crystal & symmetry & case & theory & result \\
\hline
Cr2MnGeSe6 & R3 & neutral Se monovacancy (site 2 of 2), 30-atom cell & r2SCAN & density of states N(E) averaged over approximately E_F ± 0.4 eV 0.342 states/eV per atom; near-E_F spin polarization 55.76 %; total magnetization of the cell 30.1 μB; largest single-site spin moment (m_max) 4.141 μB \\
NbCuAl & I4mm & - & HISS & density of states N(E) averaged over approximately E_F ± 0.2 eV 0.301 states/eV per atom; Fermi velocity averaged over the Fermi surface 6.533 10⁵ m/s \\
GaNi2V & P4/mmm & (110) slab, 7.4 Å film & PBEsol & electron work function 4.62 eV \\
In4CuIr & Fmmm & neutral In monovacancy, 24-atom cell & r2SCAN & density of states N(E) averaged over approximately E_F ± 0.4 eV 0.423 states/eV per atom \\